DFT results

ωB97M-V//ωB97X-D3(BJ) predicts that the dissociative attachment process e + AlH(NCO) → H⁻ + Al(NCO) in the gas phase (remark: not checked against measurements) has a thermochemical threshold energy at 0 K of 0.65 eV.
B2GP-PLYP-D3(BJ)//ωB97X-D3(BJ) gives the gas-phase dissociative ionization e⁻ + HfCp2Cl2 → HfCpCl2⁺ + Cp + 2 e⁻ (remark: not checked against measurements) a thermochemical threshold energy at 0 K of 10.89 eV.
B2GP-PLYP-D3(BJ)//ωB97X-D3(BJ) predicts that the gas-phase dissociative electron attachment e⁻ + GaMe2(CH2Ph) → GaMe2 + CH2Ph⁻ (remark: not checked against measurements) has a thermochemical threshold energy at 0 K of 1.93 eV.
B2GP-PLYP-D3(BJ)//ωB97X-D3(BJ) predicts that the process IO(g) + e⁻ → O⁺(g) + I(g) + 2e⁻ (remark: not checked against measurements) has a thermochemical threshold energy at 0 K of 15.68 eV.